DFT results

| formula | case | functional | remark | mean harmonic wavenumber weighted by IR intensity [cm^-1] |
|---|---|---|---|---|
| α-cristobalite SiO2(101) with 4.9 single silanols per nm² | band of the bend of OH bonded to Si (mixed with the Si-O stretch of OH bonded to Si; motion of the slab's own bonds; the lower in wavenumber of 2 such; 2 modes per cell) at the reacting site before the step O-HfCl3* + glycol → O-HfCl2(OCH2CH2OH)* + HCl (earlier: HfCl4 binds at O-H and loses Cl as HCl), 1.6 nm² cell | rev-vdW-DF2 | such values missed their lab check in r2SCAN+rVV10; less sure, as it couples to atoms that were held | 843 |